Calculated properties

With r2SCAN+rVV10, we obtain for WF6 adsorbed on a full inhibitor layer of acetic acid (bound by AcOH → C2H3O2* + ½ H2; 7.4 per nm²) on clean W(110) surface (lateral cell area: 1.48 nm²) (remark: the adsorbed precursor is ionized, so this holds only at about one per cell) a shortest distance from the molecule's F to an inhibitor's H of 2.25 Å, a height of the precursor's W above the undisturbed layer's top heavy atom of 3.4 Å and a net Bader charge of the adsorbed molecule of -0.58 e.
With transition-state theory on r2SCAN+rVV10, we obtain for the reaction O-H* + Hf(OiPr)4 → O-Hf(OiPr)3* + iPrOH (Hf(OiPr)4 = tetraisopropoxohafnium) on TiN(111) terminated by a full O overlayer where the next N plane would sit, with one H per three O (1.62 nm² surface unit cell, gas-phase pressure of 10 Pa) (remark: this method missed its lab check on sticking probabilities; a lower path may exist) a log10 of the net rate per site in s⁻¹, ignoring competing reactions (150 °C) of 1.4, a log10 of the net rate per site in s⁻¹, ignoring competing reactions (250 °C) of 4.0, a log10 of the net rate per site in s⁻¹, ignoring competing reactions (350 °C) of 4.0 and a log10 of the net rate per site in s⁻¹, ignoring competing reactions (450 °C) of 4.0.
With transition-state theory on optB88-vdW//r2SCAN+rVV10, we obtain for the reaction [C4H9S]* + HfCpCl3 → Cl* + [C4H9S]Hf(C5H5)Cl2 (HfCpCl3 = trichloro(cyclopentadienyl)hafnium) at a full inhibitor layer of butanethiol (bound by BuSH + OH* → C4H9S* + H2O; 3.3 per nm²), less one molecule per cell, on a-HfO2 with an OH site density of 6.7 sites/nm² (1.19 nm² surface unit cell, gas-phase pressure of 10 Pa) (remark: not checked against measurements; an unconfirmed saddle; one patch of a glass that a learned potential made; with estimated vibrations) a log10 of the net rate per site in s⁻¹, ignoring competing reactions (150 °C) of -8.1, a log10 of the net rate per site in s⁻¹, ignoring competing reactions (250 °C) of -2.9 and a log10 of the net rate per site in s⁻¹, ignoring competing reactions (350 °C) of -1.2.
With r2SCAN+rVV10, we obtain for bis(cyclopentadienyl)cobalt adsorbed on a full inhibitor layer of (dimethylamino)trimethylsilane (bound by SiMe3(NMe2) → SiC5H14N* + ½ H2; 1.9 per nm²), less one molecule per cell, on clean Ru(0001) surface (lateral cell area: 1.57 nm²) (remark: not checked against measurements) a molecular adsorption energy (negative if bound) of -1.65 eV.
Calculations on the reaction O-H* + AlH3(NMe3) → O-AlH2(NMe3)* + H2 (AlH3(NMe3) = trihydrido(trimethylamine)aluminium) on amorphous SiO2 with 4.1 OH per nm² (1.45 nm² cell) with ωB97M-V//r2SCAN+rVV10 (remark: r2SCAN+rVV10 missed its lab check on barriers; one patch of a glass that a learned potential made; the slab has a lower form) yield an activation barrier (from the adsorbed state) of 0.57 eV and a transition-state energy (relative to the separated reactants) of -0.58 eV.
Calculations on tricarbonyl(1,3-cyclohexadiene)ruthenium adsorbed on a full inhibitor layer of aniline (bound by aniline → C6H6N* + ½ H2; 5.4 per nm²) on clean Cu(111) surface (lateral cell area: 1.48 nm²) with rev-vdW-DF2//r2SCAN+rVV10 (remark: not checked against measurements) yield a molecular adsorption energy (negative if bound) of -0.40 eV.